Calculations on Ca$_2$NF (calcium nitride fluoride) (P-3m1) with DFT-PBEsol yield a formation enthalpy of -1.99 eV per atom.
Calculations on Zr$_4$C$_3$N (R-3m) (in the unit cell of Ti$_4$C$_3$N) with DFT-PBEsol yield a N(E) within ~0.2 eV of E$_F$ of 0.164 states/eV per atom.
Calculations on Ti$_3$NbSi$_8$ (Cm) with PET-OMat-S (machine-learned potential) yield a bulk modulus of 136 GPa.
With PET-OMat-S (machine-learned potential), we obtain for CoPt$_2$Ni (R-3m) a formation enthalpy of -0.06 eV per atom.